Computed values

With r²SCAN+rVV10//rev-vdW-DF2, we obtain for CN* on Ni/Si-terminated NiSi(111) (1.16 nm² of surface per periodic cell) (remark: not checked against measurements; the surface itself rearranges; at best metastable in rev-vdW-DF2) an E_f/adsorbate (mean) at 13.8 per nm², gas references CH4, NH3 and H2 of 3.55 eV.